Computed values

At the HSE06@PBE level, a (110)-oriented surface of Pb5S4Te (I4/m) (6.7 Å film) shows a calculated Eg (direct) of 1.298 eV.
According to PBE+D4, an atomically thin sheet of As4S3Se3 (Cm) (2 layers) (remark: doubtful) has an ionization potential of 5.2 eV.
According to r²SCAN, a (100)-oriented surface of ZnMgSr4N4 (Cmmm) (5.4 Å film) has an ionization potential of 3.0 eV.
At the r²SCAN level, TaMoC2 (Imm2) shows a DOS near EF (about ±0.4 eV) of 0.507 states/eV per atom.